Computed values

1. cubic perovskite BaZrO₃: TASK computed direct band gap 4.625 eV [experimental value: smallest direct gap 5.3 eV (cubic perovskite, Gamma-Gamma)]
2. Cs2AgSbI6 (P4/mmm), -0.75% uniaxial strain along [110]: PBE a-axis lattice constant 6.044 angstrom, unit cell dimension c 12.45 angstrom, mass per unit volume 4.590 g cm⁻³, average distance from each atom to its closest neighbor 3.222 angstrom, smallest first-neighbour distance of cesium 4.026 angstrom, largest Cs–ligand distance in the first coordination shell 4.332 angstrom